Simulation summary

When N_O-P_Si in zircon (ZrSiO4) (charge -1, spin 1/2, about C1 symmetry) is calculated with HSE06 (remark: this charge is never the stable one), the spin population summed over all N atoms is 0.00 electrons, the spin population summed over all O atoms is 0.21 electrons, the spin population summed over all P atoms is 0.01 electrons, the spin population summed over all Si atoms is 0.02 electrons and the spin population summed over all Zr atoms is 0.76 electrons.